The (100) surface of Sr21In8Pb7 [Fm-3m] (ending in Pb over 4 In) was studied in r2SCAN, where its displacement of surface lead atoms away from the middle of the slab equals -0.30 Å.